1. hexagonal CuNbS2 [P63/mmc, #194], neutral V_{S}, under sulfur-rich conditions: r²SCAN ΔE_f 4.06 eV
2. monoclinic Sr3Si2As4 [C2/c, #15], neutral V_{Sr}, under strontium-rich conditions: r²SCAN ΔE_f 5.18 eV
3. tetragonal LaCuSbO [P4/nmm, #129], neutral V_{O}, under oxygen-rich conditions: r²SCAN ΔE_f 4.98 eV
4. rhombohedral InAsTe3 [R3m, #160], neutral V_{As}, under arsenic-rich conditions: r²SCAN+rVV10 ΔE_f 0.89 eV